First-principles data

SnPt$_{4}$Sc$_{5}$ in P4/mmm, point defect Hf$_{\mathrm{Sc}}$ (site 3 of 3), 1 in every 20 substituted by GGA-PBEsol → ΔE$_{sub}$ 0.69 eV
InPd$_{5}$Sb in P4/mmm, point defect Co$_{\mathrm{Pd}}$ (12-fold site), 1 in every 20 substituted by GGA-PBEsol → ΔE$_{sub}$ 1.59 eV
Zr$_{3}$Te in P4/mmm, point defect Se$_{\mathrm{Te}}$, 1 in every 8 substituted by PET-MAD-S 1.6 (machine-learned potential) → ΔE$_{sub}$ -0.17 eV
CuSbF$_{6}$ in Fm$\bar{3}$m, point defect Sn$_{\mathrm{Sb}}$, 1 in every 4 substituted by r²SCAN → ΔE$_{sub}$ -1.63 eV
Al$_{2}$NiIr$_{2}$MnTi$_{2}$ in P$\bar{4}$m2, point defect Ru$_{\mathrm{Ir}}$ (site 1 of 2), 1 in every 8 substituted by mBEEF (remark: doubtful: it includes the strain energy of another functional's geometry) → ΔE$_{sub}$ 0.78 eV
ScPdP in P31m, Ag substituting for Pd, 1 in 9 by DFT-LDA (remark: doubtful: it includes the strain energy of another functional's geometry) → ΔE$_{sub}$ 1.38 eV
ScZrRuIn in P4mm, Nb substituting for Sc, 1 in 8 by r²SCAN → ΔE$_{sub}$ 1.68 eV
ZnTi$_{2}$N MAX phase, point defect W$_{\mathrm{Ti}}$, 1 in every 16 substituted by r2SCAN+rVV10 → ΔE$_{sub}$ 2.07 eV